Calculated properties

Within ωB97X-D3(BJ), the transition state of the gas-phase abstraction TaF5 + GeH3 → TaF4 + GeH3F (doublet path) is found to have a r(Ta–F) for the bond being broken of 2.17 angstrom, a MBO of the breaking Ta–F bond of 0.37, an incipient Ge–F bond distance of 1.92 angstrom and a MBO of the forming Ge–F bond of 0.52.